With RPBE on r²SCAN geometries, we obtain for substitutional potassium on an ruthenium site in a-Ru37Ta37N26 (avg. over sites) (remark: not checked against measurements; a learned potential made the glass; some hops differ from the host atom's; only 1 site gave a value; sites were chosen for an easy hop of the host's atom) a binding energy to a neighboring Ru vacancy (positive = attractive) of 0.80 eV. Calculations on the Cu-La pair (Cu_i–La_Al) in corundum (alumina) (charge +3, spin 1, about C1 symmetry, nucleus: Cu with 6 O at 1.87 to 1.93 Å and 1 Al at 2.27 Å, part of the defect and with the most spin) with r²SCAN on HSE06 geometries (remark: not checked against measurements) yield an e²Qq/h for ⁶³Cu of 12.6 MHz. With r²SCAN+rVV10//rev-vdW-DF2, we obtain for CH3N(CH3)CH2CH2N(CH2)CH2 on the Co/Si-terminated (110) surface of CoSi2 (remark: the same calculation in rev-vdW-DF2 missed its lab check) an energy of formation from CH4(g), NH3(g) and H2(g) of 5.41 eV. Calculations on W diffusion along the Σ5 (001) twist grain boundary in bcc Mo with GGA-PBEsol (remark: the same calculation in r2SCAN missed its lab check) yield an Em of the substitutional W–Mo vacancy pair along [310] of 1.06 eV, an Em of the substitutional W–Mo vacancy pair along [-130] of 1.06 eV, an Em(W_i) along [310], interstitial or interstitialcy of 1.46 eV and an Em(W_i) along [-130], interstitial or interstitialcy of 1.46 eV.